Simulation summary

## trigonal IrRhCo₂ [P3m1, No. 156]
revPBE results
magnetic moment: 0.86 μB per atom

## α-ferrous sulfate
PBE+U results
magnetic moment: 0.67 μB per atom

## tetragonal Sn₂HfRuO₆ [P4/mmm, No. 123]
DFT (PBEsol) results
magnetic moment: 0.11 μB per atom

## cubic Co₂CrGa [Fm3̄m, No. 225]
r2SCAN meta-GGA results
magnetic moment: 0.78 μB per atom
expt.: saturation moment per atom = 0.752 μB (spontaneous moment from magnetization)

## cubic Ca₂NiVO₆ [Fm3̄m, No. 225]
PBE+U results
magnetic moment: 0.12 μB per atom

## VAl2 [I4/mmm]
DFT (PBE) results
remark: not the ground state
magnetic moment: 0.22 μB per atom

## thortveitite-type manganese pyrophosphate, +0.5% biaxial strain in the (100) plane
DFT (PBE) results
magnetic moment: 0.91 μB per atom

## trigonal Rb₂Cr₂Ni₂O₇ [P3̄1m, No. 162]
r2SCAN meta-GGA results
magnetic moment: 0.00 μB per atom

## orthorhombic Fe₂PtNi [Cmmm, No. 65], -3% biaxial strain in the (010) plane
r2SCAN meta-GGA results
magnetic moment: 1.66 μB per atom

## trigonal TiVCl₆ [P3̄1m, No. 162], -1.6% uniaxial strain along [0001]
PBE+D3(BJ) results
magnetic moment: 0.25 μB per atom

## trigonal FePtNi [P3m1, No. 156], +3% biaxial strain in the (0001) plane
optB86b-vdW results
magnetic moment: 1.26 μB per atom

## rhombohedral CdMnSSe [R3m, No. 160]
DFT-LDA results
remark: not the ground state
magnetic moment: 1.22 μB per atom

## orthorhombic EuB₄O₇ (europium(II) tetraborate) [Pmn2₁, No. 31]
PBE+U results
magnetic moment: 0.58 μB per atom

## monoclinic VCl₂ (vanadium(II) chloride) [C2/m, No. 12], +3% shear strain between [010] and [001]
DFT-LDA results
magnetic moment: 0.00 μB per atom

## orthorhombic FePtPdNi [Pmmm, No. 47], at 16 GPa
LDA (VWN) results
magnetic moment: 1.10 μB per atom

## hexagonal Eu₂OsFe₃ [P6₃/mmc, No. 194]
PBE+U results
magnetic moment: 1.13 μB per atom

## FePS4, sheet, on the lattice of NiPS4
DFT-LDA results
magnetic moment: 0.17 μB per atom

## orthorhombic MgFeF₄ [Cmmm, No. 65], -1.5% uniaxial strain along [001]
rSCAN results
magnetic moment: 0.67 μB per atom

## trigonal MgGe₂TiTe₅ [P3m1, No. 156], +2.25% shear strain between [1-100] and [0001]
DFT-LDA results
magnetic moment: 0.00 μB per atom

## FeNi2O3 [P-3m1]
WC results
magnetic moment: 0.72 μB per atom

## monoclinic MnPTe₃ [C2/m, No. 12]
rev-vdW-DF2 results
magnetic moment: 0.72 μB per atom

## tetragonal Mn₂Ir₃Cu₃ [P4̄m2, No. 115], at 15 GPa
DFT (PBEsol) results
magnetic moment: 0.77 μB per atom

## ScCoO3 [P63/mmc], at 3 GPa
PW91 results
magnetic moment: 0.33 μB per atom

## orthorhombic LaCoP₄ [Pbam, No. 55]
DFT (PBE) results
magnetic moment: 0.00 μB per atom